Calculated properties

crystal & symmetry & theory & L* & a* & CIELAB b* (+ yellow, − blue) & C* \\
\hline
monoclinic Zr$_{8}$N$_{7}$ & #12 & r2SCAN meta-GGA & 87 & -1 & 8 & 8 \\
monoclinic Hf$_{2}$Ni$_{3}$Cu$_{2}$ & #12 & r2SCAN meta-GGA & 79 & 1 & 2 & 2 \\
Ca2Pd4Ge3Bi & P-4m2 & r2SCAN meta-GGA & 84 & -6 & 27 & 28 \\
trigonal Sc$_{3}$Au$_{2}$In & #164 & r2SCAN meta-GGA & 74 & 1 & 3 & 3 \\
orthorhombic Y$_{5}$Ru$_{2}$In$_{2}$ & #64 & r2SCAN meta-GGA & 79 & 1 & 3 & 4 \\
orthorhombic Y$_{2}$Pt$_{2}$Cu & #71 & r2SCAN meta-GGA & 74 & 6 & 1 & 6 \\
orthorhombic Ag$_{4}$AuIn & #65 & r2SCAN meta-GGA & 91 & 2 & 6 & 7 \\
Sc2Mg2CuAu2Zn & P-4m2 & r2SCAN meta-GGA & 75 & 6 & 14 & 15 \\